Simulation summary

Ir3S2Te4 (C2/m) by SevenNet-l3i5 (machine-learned potential) -> bulk modulus 63 GPa
In2GeS (I-42d) by PET-OMAD-S (machine-learned potential) -> bulk modulus 47 GPa
CaCu2GeSe4 (I-42m) by PET-MAD-S 1.6 (machine-learned potential) -> bulk modulus 52 GPa
Ni2MoGe3 (nickel molybdenum germanide) (Pmc21) by DFT-PBEsol -> bulk modulus 173 GPa
LaInZnTe2Se (Pm) by DFT-PBEsol -> bulk modulus 23 GPa
W2S3Te (P2/m) by r2SCAN+D3(BJ) -> bulk modulus 55 GPa
CoGe2 (cobalt germanide) (Fm-3m) by DFT-r2SCAN -> bulk modulus 138 GPa
Y-Ni-Zn compound YNiZn3 (P21/m) by PET-OMat-S (machine-learned potential) -> bulk modulus 79 GPa
Nb-W-Rh-Al compound NbW2Rh3Al6 (Cmmm) by PET-OMat-S (machine-learned potential) -> bulk modulus 171 GPa
Ba-Mg-Bi compound BaMg2Bi2 (I4/mmm) by DFT-PBEsol -> bulk modulus 34 GPa
TaSiGe (P3112) by HSEsol -> bulk modulus 194 GPa
LaScCo2GeSi (Imm2) by DFT-r2SCAN -> bulk modulus 66 GPa
Hf-Zr-Cu compound HfZrCu6 (R-3) by DFT-PBEsol -> bulk modulus 153 GPa
PoHgSe2 (C2/m) by PET-MAD-S 1.6+D3(BJ) (machine-learned potential) -> bulk modulus 30 GPa
Mg-Pd-Au compound Mg3PdAu (Cmcm) by PET-OMat-S (machine-learned potential) -> bulk modulus 68 GPa
Ti-Co-Ni-Al compound TiCoNi2Al2 (Cmmm) by DFT-PBEsol -> bulk modulus 180 GPa